Simulation summary

r2SCAN+D4 run on monoclinic La2Ag2O5 (space group No. 12), (100) in-plane biaxial strain of -1.5% (remark: doubtful) finished: ΔE vs. the undeformed cell = 4.742 meV/atom
DFT-r2SCAN run on monoclinic Ag2In2SeS3 (space group No. 5), (001) in-plane biaxial strain of +1% finished: ΔE vs. the undeformed cell = 0.893 meV/atom, direction-averaged in-plane stress σip (positive for tension) = 0.564 GPa
PET-MAD-S 1.6 (machine-learned potential) run on monoclinic SrPb5Te6 (space group No. 12), under biaxial strain of +4.5% in the (010) plane, other dimensions fixed finished: ΔE vs. the undeformed cell = 36.27 meV/atom, direction-averaged in-plane stress σip (positive for tension) = 3.286 GPa
rVV10 run on In4Se3S (space group R3m), +1% biaxial strain in the (0001) plane finished: ΔE vs. the undeformed cell = 1.296 meV/atom, direction-averaged in-plane stress σip (positive for tension) = 0.689 GPa
DFT-r2SCAN run on orthorhombic MnAlSn (space group No. 62), (001) in-plane biaxial strain of -0.8% finished: ΔE vs. the undeformed cell = 1.102 meV/atom, direction-averaged in-plane stress σip (positive for tension) = -1.462 GPa
PET-OMat-S (machine-learned potential) run on cubic TiPtCu4 (space group No. 216), shear strain of +4.5% between the [110] and [001] directions finished: ΔE vs. the undeformed cell = 4.972 meV/atom, shear stress = 2.760 GPa
MACE-MPA-0+D3(BJ) (machine-learned potential) run on tetragonal ZrTiPt2Si2 (space group No. 115), (100) in-plane biaxial strain of -0.8% finished: ΔE vs. the undeformed cell = 2.005 meV/atom, direction-averaged in-plane stress σip (positive for tension) = -2.312 GPa
optB88-vdW run on hexagonal-diamond germanium (space group No. 194), uniaxial [1-100] strain of -1% finished: ΔE vs. the undeformed cell = 0.733 meV/atom, axial stress under uniaxial loading (tensile positive) = -1.041 GPa
DFT (LDA) run on zinc-blende indium antimonide (space group No. 216), uniaxial [110] strain of -1% finished: ΔE vs. the undeformed cell = 0.563 meV/atom, axial stress under uniaxial loading (tensile positive) = -0.553 GPa
DFT-r2SCAN run on ZrS (space group P4/nmm), +2% biaxial strain in the (001) plane, other dimensions held finished: ΔE vs. the undeformed cell = 15.61 meV/atom, direction-averaged in-plane stress σip (positive for tension) = 6.548 GPa
r2SCAN+D3(BJ)-ATM run on chalcopyrite magnesium germanium phosphide, (100) in-plane biaxial strain of -1% finished: ΔE vs. the undeformed cell = 1.464 meV/atom, direction-averaged in-plane stress σip (positive for tension) = -1.086 GPa
vdW-DF3-opt1 run on tetragonal zinc indium selenide (space group No. 111), under biaxial strain of +2% in the (001) plane, other dimensions fixed finished: ΔE vs. the undeformed cell = 4.861 meV/atom, direction-averaged in-plane stress σip (positive for tension) = 1.603 GPa